First-principles data

compound  space group  system  experiment  functional  remark  result
Bi₂GaTiVO₉  Cm, No. 8  (010) slab  -  HSE06, as a correction to r²SCAN+rVV10  -  IP (HSE06) 10.18 eV; HSE06 electron affinity of the most stable surface 7.39 eV
Ba₂SnB₆O₁₂  R3̄, No. 148  (0001) slab  -  HSE06, with the vacuum from r²SCAN  -  IP (HSE06) 5.14 eV; HSE06 electron affinity 0.66 eV
NiMnF₈  P4̄2₁m, No. 113  (001) slab  -  HSE06, as a correction to r²SCAN+rVV10  -  IP (HSE06) 11.97 eV; HSE06 electron affinity of the most stable surface 8.84 eV
BaZn(PO₄)F  P2₁/c, No. 14  (102̄) slab  -  HSE06, as a correction to r²SCAN  -  IP (HSE06) 7.65 eV; HSE06 electron affinity 1.51 eV
Cs₄AgAlGe₂Se₈  C2, No. 5  (001) slab  -  HSE06, as a correction to r²SCAN+rVV10  -  IP (HSE06) 3.96 eV; HSE06 electron affinity of the most stable surface 1.55 eV
Rb₂LiGaAs₂  Ibam, No. 72  (010) slab  -  HSE06, as a correction to r²SCAN+rVV10  -  IP (HSE06) 1.79 eV; HSE06 electron affinity of the most stable surface -0.09 eV
M-type GdTaO₄  -  (010) slab, against: SiC  -  HSE06, as a correction to r²SCAN  -  IP (HSE06) 8.46 eV; HSE06 electron affinity 2.77 eV
BeZnAsI  P21/m  (001) surface  -  HSE06, as a correction to r²SCAN+rVV10  -  IP (HSE06) 5.52 eV; HSE06 electron affinity 3.31 eV
Mg(OH)F  P3̄m1, No. 164  (0001) slab, against: CdTe  -  HSE06, as a correction to r²SCAN+rVV10  -  IP (HSE06) 9.67 eV; HSE06 electron affinity 2.52 eV
ramsdellite MnO2  Pnma  (001) surface  MnO2 (β, P42/mnm): electron affinity 5.29 eV (pyrolytic, high vacuum after heat treatment)  HSE06, as a correction to r²SCAN+rVV10  -  IP (HSE06) 9.06 eV; HSE06 electron affinity of the most stable surface 5.97 eV
ZnPd(BO3)2  P21/c  (100) surface  -  HSE06, as a correction to r²SCAN+rVV10  -  IP (HSE06) 8.57 eV; HSE06 electron affinity of the most stable surface 6.36 eV
In2N2HCl  P-3m1  (0001) surface  -  HSE06, as a correction to r²SCAN+rVV10  -  IP (HSE06) 7.80 eV; HSE06 electron affinity of the most stable surface 6.27 eV
Be₆HgH₁₂  R3̄, No. 148  (213̄1) slab, against: Si  -  HSE06, as a correction to r²SCAN+rVV10  -  IP (HSE06) 6.46 eV; HSE06 electron affinity 1.98 eV
Lu₂MgHfO₆  P2₁/c, No. 14  (111) slab, against: GaAs  -  HSE06, as a correction to r²SCAN  -  IP (HSE06) 7.97 eV; HSE06 electron affinity 1.23 eV
La₂NiHfO₆  P2₁/c, No. 14  (010) slab, against: Si  -  HSE06, as a correction to r²SCAN+U+rVV10  about 1.2 eV less on a face of like energy  IP (HSE06) 6.52 eV; HSE06 electron affinity 0.98 eV
Cs₂GaAsS  C2/m, No. 12  (100) slab  -  HSE06, as a correction to r²SCAN+rVV10  about 0.8 eV less on a face of like energy  IP (HSE06) 2.81 eV; HSE06 electron affinity of the most stable surface 0.16 eV
wolframite-type ScTaO4  P2/c  (010) surface, against: SiC  -  HSE06, as a correction to r²SCAN  -  IP (HSE06) 8.11 eV; HSE06 electron affinity 2.28 eV
Cd₄(SH)S₃Cl  P2₁/m, No. 11  (001) slab  -  HSE06, as a correction to r²SCAN+rVV10  -  IP (HSE06) 6.58 eV; HSE06 electron affinity of the most stable surface 3.94 eV
Ni₅O₈  R3̄m, No. 166  (0001) slab  -  HSE06, as a correction to r²SCAN+U+rVV10  -  IP (HSE06) 6.25 eV; HSE06 electron affinity of the most stable surface 4.23 eV
NiTc₂O₈  C2/m, No. 12  (001) slab  -  HSE06, with the vacuum from r²SCAN+rVV10  -  IP (HSE06) 9.44 eV; HSE06 electron affinity of the most stable surface 5.27 eV
Cd₆(SH)S₅Cl  Pmc2₁, No. 26  (010) slab  -  HSE06, as a correction to r²SCAN+rVV10  -  IP (HSE06) 8.11 eV; HSE06 electron affinity of the most stable surface 5.75 eV
Mg11CdZn12O24  Pm  (10-1) surface  -  HSE06, as a correction to r²SCAN+rVV10  about 0.6 eV less on a face of like energy  IP (HSE06) 7.42 eV; HSE06 electron affinity 3.80 eV
ilmenite-type LiAsO3  R-3  (0001) surface, atoms: as cut, against: InP  -  HSE06, as a correction to r²SCAN+rVV10  -  IP (HSE06) 6.24 eV; HSE06 electron affinity 0.37 eV
Nd2GaAlO6  P21/c  (010) surface, against: GaN  -  HSE06, as a correction to r²SCAN  about 0.5 eV less on a face of like energy; 4f levels left out  IP (HSE06) 7.65 eV; HSE06 electron affinity 1.42 eV